Calculations on a regular Si-N bond near the interface of nitrided SiO2 on Si0.75Ge0.25(110) strained to Si (0.2 Å into the amorphous SiO2 from interface 1, total charge 0, reaction: Si-N + H2 → Si-H + H-N) with RPBE + transition-state theory with a kT/h prefactor (remark: one path at one site in one model; may include a change elsewhere in the stack; not checked against measurements) yield a common logarithm of the forward rate coefficient in s⁻¹, with zero-point correction, at 125 °C of 0.7, a common logarithm of the forward rate coefficient in s⁻¹, with zero-point correction, at 400 °C of 5.9, a log10 k$_{r}$ (s⁻¹, ZPE-corrected, T = 125 °C) of -7.8 and a log10 k$_{r}$ (s⁻¹, ZPE-corrected, T = 400 °C) of 0.9.
With HSE06 + transition-state theory with a kT/h prefactor, we obtain for a regular hafnium–oxygen bond near the interface of HfSiO$_{4}$ on silicon(001) (1.4 Å into the amorphous HfSiO4 from interface 1, the upper (001) face of Si against HfSiO4, total charge 0, reaction: Hf-O + H2 → Hf-H + H-O) (remark: one path at one site in one model; not checked against measurements) a common logarithm of the forward rate coefficient in s⁻¹, with zero-point correction, at 125 °C of -19.8, a common logarithm of the forward rate coefficient in s⁻¹, with zero-point correction, at 400 °C of -6.2, a log10 k$_{r}$ (s⁻¹, ZPE-corrected, T = 125 °C) of 10.2 and a log10 k$_{r}$ (s⁻¹, ZPE-corrected, T = 400 °C) of 11.6.
With HSE06 + transition-state theory with a kT/h prefactor, we obtain for a near-interface N dangling bond with mixed back bonds (two Ga, one Al) for SiO$_{2}$ on polar-oriented Al$_{0.25}$Ga$_{0.75}$N (0.8 Å into the Al0.25Ga0.75N from interface 2, the N face, (000-1), of Al0.25Ga0.75N against SiO2, total charge 0, reaction: N-H + H′2 → N-H′ + HH′) (remark: one path at one site in one model; not checked against measurements) a common logarithm of the forward rate coefficient in s⁻¹, with zero-point correction, at 125 °C of -15.5, a common logarithm of the forward rate coefficient in s⁻¹, with zero-point correction, at 400 °C of -3.7, a log10 k$_{r}$ (s⁻¹, ZPE-corrected, T = 125 °C) of -15.5 and a log10 k$_{r}$ (s⁻¹, ZPE-corrected, T = 400 °C) of -3.7.
Calculations on an O vacancy near the interface of SiO$_{2}$ on the (0001) and (000-1) faces of 4H-SiC (3.5 Å into the amorphous SiO2 from interface 1, the Si face, (0001), of 4H-SiC against SiO2, total charge 0, reaction: Si-Si + NH3 → Si-NH2 + H-Si) with r2SCAN + transition-state theory with a kT/h prefactor (remark: one path at one site in one model; the bonds that change differ from those named; more than one step, with one saddle converged; not checked against measurements) yield a common logarithm of the forward rate coefficient in s⁻¹, with zero-point correction, at 125 °C of -34.7, a common logarithm of the forward rate coefficient in s⁻¹, with zero-point correction, at 400 °C of -15.0, a log10 k$_{r}$ (s⁻¹, ZPE-corrected, T = 125 °C) of -41.3 and a log10 k$_{r}$ (s⁻¹, ZPE-corrected, T = 400 °C) of -18.9.
Calculations on vacant O site near the boundary between non-crystalline Hf$_{0.5}$Zr$_{0.5}$O$_{2}$ and non-crystalline SiO$_{2}$ (5.4 Å into the amorphous SiO2 from interface 1, total charge 0, reaction: Si-Si + H2 → Si-H + H-Si) with r2SCAN + transition-state theory with a kT/h prefactor (remark: one path at one site in one model; not checked against measurements) yield a common logarithm of the forward rate coefficient in s⁻¹, with zero-point correction, at 125 °C of -30.0 and a common logarithm of the forward rate coefficient in s⁻¹, with zero-point correction, at 400 °C of -12.3.
With HISS + transition-state theory with a kT/h prefactor, we obtain for an O vacancy near the interface of amorphous La2O3 on amorphous HfO2 (5.4 Å into the amorphous HfO2 from interface 1, total charge +1, reaction: H in the O vacancy → the vacancy + H on a nearby anion) (remark: one path at one site in one model; a higher saddle may be missing; not checked against measurements) a common logarithm of the forward rate coefficient in s⁻¹, with zero-point correction, at 125 °C of -32.4, a common logarithm of the forward rate coefficient in s⁻¹, with zero-point correction, at 400 °C of -13.7, a log10 k$_{r}$ (s⁻¹, ZPE-corrected, T = 125 °C) of 3.6 and a log10 k$_{r}$ (s⁻¹, ZPE-corrected, T = 400 °C) of 7.6.
With HSE06 + transition-state theory with a kT/h prefactor, we obtain for a near-interface Si dangling bond with three Si back-bonds at Al$_{2}$O$_{3}$/Si(001) (0.5 Å into the Si from interface 2, the lower (001) face of Si against Al2O3, total charge 0, reaction: Si-H + H2O → Si-OH + H2) (remark: one path at one site in one model; the reactants have a lower arrangement; not checked against measurements) a common logarithm of the forward rate coefficient in s⁻¹, with zero-point correction, at 125 °C of -8.7 and a common logarithm of the forward rate coefficient in s⁻¹, with zero-point correction, at 400 °C of 0.4.
Calculations on a normal Si-O bond in the near-interface region of SiO$_{2}$ on Si-strained Si$_{0.5}$Ge$_{0.5}$(001) (0.6 Å into the Si0.5Ge0.5 from interface 1, total charge 0, reaction: Si-O + HF → Si-F + H-O) with HSE06 + transition-state theory with a kT/h prefactor (remark: one path at one site in one model; not checked against measurements) yield a common logarithm of the forward rate coefficient in s⁻¹, with zero-point correction, at 125 °C of 0.8, a common logarithm of the forward rate coefficient in s⁻¹, with zero-point correction, at 400 °C of 6.0, a log10 k$_{r}$ (s⁻¹, ZPE-corrected, T = 125 °C) of 7.7 and a log10 k$_{r}$ (s⁻¹, ZPE-corrected, T = 400 °C) of 10.1.
With HISS + transition-state theory with a kT/h prefactor, we obtain for Ge dangling bond with two Ge and one O back bonds near the Ge(001)/HfO$_{2}$ interface (0.4 Å into the Ge from interface 2, the lower (001) face of Ge against HfO2, total charge -1, reaction: Ge-H + H in a bond of the channel → bare Ge + H2) (remark: one path at one site in one model; the bonds that change differ from those named; may include a change elsewhere in the stack; the reactants have a lower arrangement; not checked against measurements) a common logarithm of the forward rate coefficient in s⁻¹, with zero-point correction, at 125 °C of 2.5 and a common logarithm of the forward rate coefficient in s⁻¹, with zero-point correction, at 400 °C of 7.0.
With r2SCAN+rVV10 + transition-state theory with a kT/h prefactor, we obtain for a regular Si-O bond near the interface of HfO2 on Si(001) (0.4 Å into the Si from interface 1, the upper (001) face of Si against HfO2, total charge 0, reaction: among the atoms of Si-O + HF, a step that breaks Si-O, Hf-O, O-Hf, O-H, Hf-F, Hf-O, O-Hf, Hf-O and Hf-F and forms Si-F, O-H, O-Hf, O-Hf, Hf-O, Hf-O and O-Hf) (remark: one path at one site in one model; a more direct path may be much lower; may include a change elsewhere in the stack; not checked against measurements) a common logarithm of the forward rate coefficient in s⁻¹, with zero-point correction, at 125 °C of -18.4, a common logarithm of the forward rate coefficient in s⁻¹, with zero-point correction, at 400 °C of -5.4, a log10 k$_{r}$ (s⁻¹, ZPE-corrected, T = 125 °C) of 10.4 and a log10 k$_{r}$ (s⁻¹, ZPE-corrected, T = 400 °C) of 11.7.
Calculations on V_O near the interfaces of SiO$_{2}$ on polar-terminated GaN (3.0 Å into the amorphous SiO2 from interface 1, the Ga face, (0001), of GaN against SiO2, total charge +1, reaction: Si-H-Si → Si-Si + H on a nearby anion) with r2SCAN + transition-state theory with a kT/h prefactor (remark: one path at one site in one model; not checked against measurements) yield a common logarithm of the forward rate coefficient in s⁻¹, with zero-point correction, at 125 °C of -14.3 and a common logarithm of the forward rate coefficient in s⁻¹, with zero-point correction, at 400 °C of -3.0.
Calculations on a regular aluminum–oxygen bond near the interface of Al$_{2}$O$_{3}$ on As-terminated GaAs(001) (2.7 Å into the amorphous Al2O3 from interface 1, the upper As-terminated (001) face of GaAs against Al2O3, total charge 0, reaction: Al-O + H2 → Al-H + H-O) with HSE06 + transition-state theory with a kT/h prefactor (remark: one path at one site in one model; the bonds that change differ from those named; not checked against measurements) yield a common logarithm of the forward rate coefficient in s⁻¹, with zero-point correction, at 125 °C of 1.2, a common logarithm of the forward rate coefficient in s⁻¹, with zero-point correction, at 400 °C of 6.2, a log10 k$_{r}$ (s⁻¹, ZPE-corrected, T = 125 °C) of 5.2 and a log10 k$_{r}$ (s⁻¹, ZPE-corrected, T = 400 °C) of 8.6.
Calculations on a dangling orbital on arsenic back-bonded to one In and two Ga atoms close to where Al$_{2}$O$_{3}$ meets the In$_{0.5}$Ga$_{0.5}$As(110) surface (1.0 Å into the In0.5Ga0.5As from interface 1, the upper (110) face of In0.5Ga0.5As against Al2O3, total charge 0, reaction: among the atoms of As• + HCl, a step that breaks As-Ga, Al-O, Al-O, Al-O, Al-Cl and O-H and forms As-Cl, Ga-O, Al-O, Al-H, O-Al, Al-O and Al-H) with r2SCAN + transition-state theory with a kT/h prefactor (remark: one path at one site in one model; a more direct path may be much lower; may include a change elsewhere in the stack; the reactants have a lower arrangement; not checked against measurements) yield a common logarithm of the forward rate coefficient in s⁻¹, with zero-point correction, at 125 °C of -11.8 and a common logarithm of the forward rate coefficient in s⁻¹, with zero-point correction, at 400 °C of -1.5.
Calculations on V_O near the SiO$_{2}$/Si(110) interface (2.6 Å into the amorphous SiO2 from interface 1, total charge 0, reaction: Si-Si + H2 → Si-H + H-Si) with HISS + transition-state theory with a kT/h prefactor (remark: one path at one site in one model; may include a change elsewhere in the stack; not checked against measurements) yield a common logarithm of the forward rate coefficient in s⁻¹, with zero-point correction, at 125 °C of -16.3, a common logarithm of the forward rate coefficient in s⁻¹, with zero-point correction, at 400 °C of -4.2, a log10 k$_{r}$ (s⁻¹, ZPE-corrected, T = 125 °C) of -27.0 and a log10 k$_{r}$ (s⁻¹, ZPE-corrected, T = 400 °C) of -10.5.
Calculations on a near-interface N dangling bond with mixed back bonds (two Ga, one Al) for Si$_{3}$N$_{4}$ on polar-oriented Al$_{0.25}$Ga$_{0.75}$N (0.9 Å into the Al0.25Ga0.75N from interface 2, the N face, (000-1), of Al0.25Ga0.75N against Si3N4, total charge 0, reaction: N-H + H′2 → N-H′ + HH′) with r2SCAN + transition-state theory with a kT/h prefactor (remark: one path at one site in one model; not checked against measurements) yield a common logarithm of the forward rate coefficient in s⁻¹, with zero-point correction, at 125 °C of -12.4, a common logarithm of the forward rate coefficient in s⁻¹, with zero-point correction, at 400 °C of -1.8, a log10 k$_{r}$ (s⁻¹, ZPE-corrected, T = 125 °C) of -12.3 and a log10 k$_{r}$ (s⁻¹, ZPE-corrected, T = 400 °C) of -1.8.
With r2SCAN+rVV10 + transition-state theory with a kT/h prefactor, we obtain for V_O near the interface of m-HfO$_{2}$ (001) over amorphous SiO$_{2}$ (6.0 Å into the amorphous SiO2 from interface 1, total charge 0, reaction: Si-Si + HF → Si-F + H-Si) (remark: one path at one site in one model; not checked against measurements) a common logarithm of the forward rate coefficient in s⁻¹, with zero-point correction, at 125 °C of -7.0, a common logarithm of the forward rate coefficient in s⁻¹, with zero-point correction, at 400 °C of 1.4, a log10 k$_{r}$ (s⁻¹, ZPE-corrected, T = 125 °C) of -22.1 and a log10 k$_{r}$ (s⁻¹, ZPE-corrected, T = 400 °C) of -7.6.
With HSE06 + transition-state theory with a kT/h prefactor, we obtain for an O vacancy near the interface of HfO2/SiO2 on Si0.5Ge0.5(001) strained to Si (0.7 Å into the amorphous SiO2 from interface 1, the upper (001) face of Si0.5Ge0.5 against SiO2, total charge 0, reaction: Si-Si + H2O → Si-OH + H-Si) (remark: one path at one site in one model; not checked against measurements) a common logarithm of the forward rate coefficient in s⁻¹, with zero-point correction, at 125 °C of 4.3, a common logarithm of the forward rate coefficient in s⁻¹, with zero-point correction, at 400 °C of 8.0, a log10 k$_{r}$ (s⁻¹, ZPE-corrected, T = 125 °C) of -12.8 and a log10 k$_{r}$ (s⁻¹, ZPE-corrected, T = 400 °C) of -2.0.